| formula | space group | case | method | result |
|---|---|---|---|---|
| orthorhombic Cu11P3 | Amm2 | - | DFT-r2SCAN | average Cu Bader charge 0.17 e; average P Bader charge -0.64 e |
| monoclinic K2MgPd3F12 | C2/m | - | DFT-r2SCAN | density of states at the Fermi level 0.060 per eV per atom |
| monoclinic Pd2Pt3In2 | C2/m | - | DFT-r2SCAN | imaginary part of the dielectric constant due to interband transitions at 0.5 eV 69; imaginary part of the dielectric constant due to interband transitions at 0.75 eV 37; imaginary part of the dielectric constant due to interband transitions at 1 eV 29; imaginary part of the dielectric constant due to interband transitions at 1.25 eV 25; imaginary part of the dielectric constant due to interband transitions at 1.5 eV 22; imaginary part of the dielectric constant due to interband transitions at 2 eV 16 |
| monoclinic TiSbTe4 | C2/m | 121Sb nuclear gamma resonance (NGR) spectrum | r²SCAN+rVV10 | δIS (Sb, rel. to InSb) -4.19 mm/s; Sb quadrupole interaction eQV_zz -2.28 mm/s; principal component of the electric field gradient at the antimony site 5.20 ×10²¹ V/m²; EFG asymmetry parameter η at the Sb site 0.78 |